First-principles data

Formula & Space group & Case & Functional & Remark & Result \\
\hline
4H-SiC & P63mc & vacancy of Si next to interstitial H, 4H polytype, charge -1, spin 1, on the hexagonal site of Si, about C3v symmetry & r²SCAN on HSE06 geometries & - & total spin-up minus spin-down population of the C atoms 1.90 electrons; total spin-up minus spin-down population of the H atoms 0.03 electrons; total spin-up minus spin-down population of the Si atoms 0.06 electrons \\
HI adsorbed on bare TiN(100) & - & coverage 0.86 per nm², intact & rev-vdW-DF2 & the program warned about an electronic state; at best metastable, as a reacted form is lower in r2SCAN+rVV10 & d_min(I_ads-Ti_surf) 3.25 angstrom \\
bare Mo(110) surface & - & C atom (in C12H11Mo; bonded to H and 2 C, and to Mo of the surface) of reacted Mo(C6H6)2 (split into C12H11Mo (on Mo) and H (on Mo)), adsorption density 0.89 nm⁻² & r²SCAN ΔSCF on r²SCAN+rVV10 geometries & its lab check passed, but had no case like this; other products may be lower & C 1s core-level binding energy relative to EF (calibrated against one experimental peak) 284.05 eV \\
F/Ir(111) with 7.9 F atoms nm⁻² adsorbed on the originally clean surface & - & cell area 0.76 nm² & r²SCAN+rVV10 & this method missed its lab check on level shifts & electron work function 7.70 eV; work-function difference, modified minus unmodified surface 2.05 eV \\